Computed values

regular Si-Si bond with added 2 H near the interface of SiO2 on relaxed Si0.5Ge0.5(001), in the Si₀.₅Ge₀.₅, 0.7 Å away from interface 2 / r2SCAN (remark: one site in one model; shallow levels aren't counted) / stable charge across the gap of Si0.5Ge0.5: 0.00 e